Calculated properties

Task: estimate the HSE06 hybrid DFT result for the point defect As(O) in α-aluminium oxide (charge 0, spin 1/2, about C2 symmetry, nucleus: Al with 5 O at 1.76 to 2.17 Å and 1 As at 2.15 Å, 2.15 Å from the atom with the most spin, mean of 2 alike) (remark: the isotropic part lacks core polarization).
Answer: ²⁷Al isotropic hyperfine coupling constant -24.7 MHz and ²⁷Al dipolar hyperfine coupling b (A_∥ = a_iso + 2b) 1.03 MHz

Q: What does PBEsol on HSE06 geometries give for the (V(N)–C(N)) defect complex in aluminium nitride (AlN) (charge +3, spin 1/2, about Cs symmetry, nucleus: Al with 4 N at 1.88 to 1.92 Å, 4.82 Å from the atom with the most spin, mean of 2 alike) (remark: the isotropic part lacks core polarization)?
A: The ²⁷Al isotropic hyperfine coupling constant is 4.00 MHz and the ²⁷Al dipolar hyperfine coupling b (A_∥ = a_iso + 2b) is 1.90 MHz.